Computed values

Compound; Space group; Functional; Remark; Formation energy per atom [eV atom⁻¹]
Se4O9; R-3; MACE-MPA-0+D3(BJ) (machine-learned potential); -; -0.73
NiAuAgIn; #119; r2SCAN-L; -; -0.01
AlB5N6; #146; DFT (LDA); -; -1.43
SrY2O4; #62; r2SCAN+D3(BJ)-ATM; doubtful: it includes the strain energy of another functional's geometry; -3.69
AuIn2Sn2Sb; R-3m; DFT (r2SCAN); -; 0.00
Cd2MgSTe2; I-4m2; rSCAN; -; -0.77
Cd2ScIn3O8; #166; DFT (PBEsol); -; -1.83
RhScBr6; C2; DFT (LDA); doubtful: it includes the strain energy of another functional's geometry; -1.39